Calculated properties

CdTe$_2$ (space group Pa$\bar{3}$), temperature: 600, bands: hse06, carriers: holes, doping: 19; perturbation theory (r2SCAN); electronic permittivity, as AMSET was given it: 12.6
SrGa$_2$P$_2$ (space group P2/m), temperature: 900, bands: hse06, carriers: holes, doping: 19; perturbation theory (r2SCAN); electronic permittivity, as AMSET was given it: 10.3
KMgSb (space group P4/nmm); perturbation theory (r2SCAN); electronic permittivity, as AMSET was given it: 6.6
Cs$_2$Pd$_3$SnSe$_6$ (space group R$\bar{3}$m), temperature: 300, bands: hse06, carriers: holes, doping: 19; perturbation theory (r2SCAN); electronic permittivity, as AMSET was given it: 7.5
SbTe$_2$ (space group C2/m), temperature: 900, bands: hse06, carriers: electrons, doping: 19; perturbation theory (r2SCAN); electronic permittivity, as AMSET was given it: 23.7
La$_3$AlTe$_6$ (space group Cmc2$_1$), temperature: 900, bands: hse06, carriers: holes, doping: 19; perturbation theory (r2SCAN); electronic permittivity, as AMSET was given it: 7.8
CaSnN2 (space group Fd-3m), temperature: 600, bands: hse06, carriers: holes, doping: 19; perturbation theory (r2SCAN); electronic permittivity, as AMSET was given it: 6.8
HgS (mercury sulfide) (space group C2/c), temperature: 600, bands: hse06, carriers: electrons, doping: 19; perturbation theory (r2SCAN); electronic permittivity, as AMSET was given it: 6.3
TeSe$_2$ (space group P2/c), temperature: 300, bands: hse06, carriers: holes, doping: 19; perturbation theory (r2SCAN); electronic permittivity, as AMSET was given it: 8.9
CuAgAsP$_3$ (space group P2$_1$/c), temperature: 600, bands: hse06, carriers: electrons, doping: 19; perturbation theory (r2SCAN); electronic permittivity, as AMSET was given it: 15.7
LiMoO$_2$ (space group P$\bar{1}$), temperature: 900, bands: hse06, carriers: electrons, doping: 19; perturbation theory (r2SCAN); electronic permittivity, as AMSET was given it: 9.2
RbBaYWO6 (space group F-43m), temperature: 900, bands: hse06, carriers: electrons, doping: 19; perturbation theory (r2SCAN); electronic permittivity, as AMSET was given it: 4.3
CdP$_2$ (cadmium diphosphide) (space group Pna2$_1$); perturbation theory (r2SCAN); electronic permittivity, as AMSET was given it: 8.7
Pb$_3$GeTe$_3$S (space group R3m), temperature: 300, bands: hse06, carriers: holes, doping: 19; perturbation theory (r2SCAN); electronic permittivity, as AMSET was given it: 17.3
Cu$_4$TiSe$_4$ (space group P$\bar{4}$3m), temperature: 300, bands: hse06, carriers: electrons, doping: 19; perturbation theory (r2SCAN); electronic permittivity, as AMSET was given it: 9.6
α-SnO (space group P4/nmm), temperature: 900, bands: hse06, carriers: electrons, doping: 19; perturbation theory (r2SCAN); electronic permittivity, as AMSET was given it: 6.9